Simulation summary

elementary step cyclo[C(CHCH)CH(O)CHCHCHCH]* → cyclo[C(CHC)CH(O)CHCHCHCH]* + H* on the Ru(101̄1) surface by non-spin-polarized r2SCAN+rVV10//rev-vdW-DF2 (remark: the same calculation in rev-vdW-DF2 missed its lab check; these minima needn't be the lowest) -> forward barrier from the local minimum just before the transition state 0.447 eV, reverse barrier from the local minimum just after the transition state 0.791 eV
ring opening of cyclic C6* to a C6* chain on the Rh(111) surface, chain-C6: a chain of bare carbon atoms, ring-C6: a ring of bare carbon atoms by non-spin-polarized r2SCAN+rVV10//rev-vdW-DF2 in VASP (remark: the same calculation in rev-vdW-DF2 missed its lab check; these minima needn't be the lowest) -> forward barrier from the local minimum just before the transition state 1.177 eV, reverse barrier from the local minimum just after the transition state 0.804 eV
dissociation of an adsorbed C6 chain into CCCC* and C2* on the Ir(211) surface, chain-C6: a chain of bare carbon atoms by non-spin-polarized r2SCAN+rVV10//rev-vdW-DF2 in VASP (remark: the same calculation in rev-vdW-DF2 missed its lab check; these minima needn't be the lowest) -> forward barrier from the local minimum just before the transition state 0.493 eV, reverse barrier from the local minimum just after the transition state 1.458 eV
bond scission of adsorbed NHNH that gives NHN* and H* on molybdenum (321) by non-spin-polarized r2SCAN+rVV10//rev-vdW-DF2 in VASP (remark: the same calculation in rev-vdW-DF2 missed its lab check; these minima needn't be the lowest) -> forward barrier from the local minimum just before the transition state 0.385 eV, reverse barrier from the local minimum just after the transition state 1.481 eV